First-principles data

Task: estimate the DFT-r2SCAN result for an O atom (bonded to 2 In and 2 Ga; 3.16 Å from the defect) at interstitial H (charge -1; as H on metal; nearest metals Ga at 1.6 Å, In at 2.6 Å, Zn at 2.7 Å, In at 3.4 Å and Ga at 3.6 Å) in amorphous InGaZnO<sub>4</sub> with a low mass density of 4.75 g cm⁻³ (remark: such values missed their lab check; a learned potential made the glass; usually not the lowest form at this charge; the sign means little, as η is near 1).
Answer: quadrupole coupling C_Q of ¹⁷O 3.66 MHz and field-gradient asymmetry η 0.91